Computed values

cleavage of the Si–H bond in Si(SiH₃)F₂-H (Si cluster model) by aqueous OH⁻, microsolvated by 3 extra waters, 1 mol/L etchant, associative route by ωB97M-V/SMD//B3LYP-D4 (remark: this method missed its lab check; no saddle was found, so a constrained structure stands in for it; in ωB97M-V/SMD it lies below a neighboring minimum, so is no barrier from that side) => Gibbs energy of the first transition state relative to the separated reactants (Si-O forms and H transfer, 25 °C) 33.5 kJ/mol
amorphous Al₂O₃ with 7.2 OH/nm², reaction O-H* + Mo(NtBu)2(NMe2)2 → O-Mo(NtBu)2(NMe2)* + HNMe2 (Mo(NtBu)2(NMe2)2 = bis(tert-butylimido)bis(dimethylamido)molybdenum) at a full inhibitor layer of (dimethylamino)trimethylsilane (bound by SiMe3(NMe2) + H* → SiC3H9* + C2H7N; 2.7 per nm²), less one molecule per cell,, slab cell with a surface area of 1.11 nm² by optB88-vdW//r2SCAN+rVV10 (remark: not checked against measurements; crowded by its periodic images; from a constrained structure, not a true saddle; one patch of a glass that a learned potential made; the slab has a lower form; the true top may be higher) => activation barrier (from the adsorbed state) 0.96 eV
silicon, point defect Bᵢ, total magnetic moment 0 μB for q = +1 and 1 μB for q = 0 by HSE06 + one-dimensional multiphonon theory (remark: one charge is never the lowest (negative U); the carrier changes its orbital on the way; such values missed their lab check badly, and real capture can be far faster) => direct multiphonon capture cross-section at 300 K (hole capture at charge 0) 9.9e-17 cm², direct multiphonon capture cross-section at 150 K (hole capture at charge 0) 2.5e-17 cm², direct multiphonon capture cross-section at 450 K (hole capture at charge 0) 2.2e-16 cm², direct multiphonon capture coefficient at 300 K (hole capture at charge 0) 1.5e-09 cm³/s, activation energy of the capture cross-section near 300 K (hole capture at charge 0) 0.05 eV
formation of Mo(NH)F₄* and H* from Mo(NH₂)F₄* on the Mo/N-terminated β-Mo₂N(001) slab by rev-vdW-DF2 (remark: this method puts whole depositions too far uphill) => reaction energy (each species adsorbed separately) -0.05 eV